{"formula": "gas-phase ion-pair formation e⁻ + IrCp(vtms) → Ir(vtms)⁺ (rearranged) + Cp⁻ + e⁻", "case": "vtms: vinyltrimethylsilane", "xc": "ωB97M-V//ωB97X-D3(BJ)", "remark": "not checked against measurements", "thermodynamic threshold energy at 0 K [eV]": 8.49}
{"formula": "RuAl", "sg": "Pm-3m", "case": "Cr migration by the vacancy mechanism, on Al's site, paired with a vacancy of Al", "xc": "RPBE on r²SCAN geometries", "Cr magnetic moment at the saddle point [Bohr magnetons]": 0}
{"formula": "α-Al2O3", "case": "(Ca_Al–V_Al) defect complex, charge -2, atom: Al with 6 O at 1.82 to 2.35 Å, 3.7 Å from the defect", "xc": "r²SCAN ΔSCF", "remark": "such values missed their lab check, which had only other elements", "ΔE_B(Al 2p) relative to the perfect crystal [eV]": 0.09, "initial-state contribution to the Al 2p core-level shift relative to the perfect crystal [eV]": 0.11, "final-state contribution to the Al 2p core-level shift relative to the perfect crystal [eV]": -0.02}
{"formula": "Si vacancy near the interface of a SiO2 layer on 4H-SiC(11-20)", "case": "site coordinated to 4 C in the 4H-SiC layer, at a distance of 5.3 Å from interface 1", "xc": "HSE", "remark": "one site in one model; this method missed its lab check", "isotropic part of the C-13 hyperfine tensor on the atom with the most spin, charge state -2 [MHz]": 62.3}
{"formula": "glassy Ga2O3", "case": "Ga atom (bonded to 4 O; 3.64 Å from the defect) at an O vacancy (charge 0; the missing O was bonded to 2 Ga; nearest metals Ga at 1.4 Å, Ga at 1.6 Å, Ga at 2.7 Å, Ga at 3.6 Å and Ga at 3.6 Å)", "xc": "r²SCAN", "remark": "such values missed their lab check; a learned potential made the glass", "⁷¹Ga QCC (C_Q) [MHz]": 20.6, "EFG asymmetry parameter η": 0.76}
{"formula": "thermal ALD of CuAl2 on Al/Cu-terminated θ-CuAl2(101) from [Cu(Me-amd)]2, then Al(CH3)2Cl, then H2", "case": "doses: 10 Pa for 2 s then 100 Pa for 10 s then 100 Pa for 10 s, with 5 s purges, Me-amd: N,N'-dimethylacetamidinate", "xc": "a mean-field microkinetic model on optB88-vdW//rev-vdW-DF2 (worse than guessing on published processes)", "remark": "this model missed its lab check; growth from the precursor alone may be false; the precursor already loosens a ligand as it lands; the model has no sink for the precursor's carbon, so any that stays limits growth; saturation is unsure, as dense layers rebuild the surface; no growth of CuAl2, with solid C favoured; that may be false, as this functional puts deposition too far uphill; a gap in growth may be false, as a full layer can jam in the model", "net Al loading per cycle at T = 200 °C [atoms/nm²]": 0.00, "net Cu loading per cycle at T = 200 °C [atoms/nm²]": 0.00}
{"formula": "β-Si3N4(0001) slab with 6.0 NH2 and 6.0 NH surface sites per nm²", "case": "reaction N-H* + Ta(NtBu)(NMe2)3 → N-Ta(NtBu)(NMe2)2* + HNMe2 (first ligand exchange), 1.50 nm² surface cell", "xc": "r²SCAN+rVV10", "computed initial band gap E_g of the thin slab with its surface states [eV]": 3.70, "computed band gap E_g of the thin slab with surface states at the transition-state geometry [eV]": 3.52, "computed band gap of the thin slab after the reaction step (surface states included, any gas-phase product removed) [eV]": 3.47}
{"formula": "GaN(10-10) passivated by one OH on each outermost Ga and one H on each outermost N, after replacing 6.1 OH per nm² by Cl", "case": "surface unit cell of 0.99 nm²", "xc": "r²SCAN+rVV10", "number of broken back bonds per cell": 0}